Computed values

Zn$_2$SnO$_4$ (Pbam) by DD-RSH-CAM => calculated band gap 4.47 eV
inverse Heusler Mn$_2$FeGa (F$\bar{4}$3m), -2% biaxial strain in the (001) plane by revTPSS => calculated band gap 0.00 eV
ordered GaAs$_{0.5}$Sb$_{0.5}$ (Pmm2), on the lattice of Al2AsSb by PBEsol => calculated band gap 0.00 eV; vs observed: unstrained GaAs0.5Sb0.5 (alloy, F-43m): band gap 0.81 eV
HfNb3S6 (R-3) by LAK => calculated band gap 0.79 eV
SnGeSi$_2$O$_8$ (Cmm2) by AM05 => calculated band gap 2.53 eV
HfNb$_3$Ta$_4$Ge$_4$ (Amm2) by HSE06 => calculated band gap 0.00 eV
Ni$_4$NbWAl$_6$ (C2/m) by HISS => calculated band gap 0.00 eV
Cu$_2$InGaS$_4$ (I$\bar{4}$), -0.75% uniaxial strain along [110] by LDA => calculated band gap 0.33 eV